First-principles data

Formula & System & Theory & Remark & Result \\
\hline
amorphous InGaZnO4 & Zn atom (bonded to 4 O at 1.91 to 2.02 Å), defect-free, quenched sample 2 & DFT-r2SCAN & such values missed their lab check; a learned potential made the glass & ⁶⁷Zn quadrupolar coupling constant C_Q 21.4 MHz; η$_{Q}$ 0.43 \\
amorphous oxide with a metal composition of In:Ga:Zn = 1:3:6 & Zn atom (bonded to 4 O; to 3 O without the defect; 3.00 Å from the defect) at an O vacancy (charge +2; the missing O was bonded to 1 Ga and 2 Zn; nearest metals Ga at 1.8 Å, Zn at 2.6 Å, Zn at 3.0 Å, Zn at 3.3 Å and Zn at 3.5 Å) & LAK on r2SCAN geometries & such values missed their lab check; a learned potential made the glass; includes a lasting rearrangement of the glass & ⁶⁷Zn quadrupolar coupling constant C_Q 21.3 MHz \\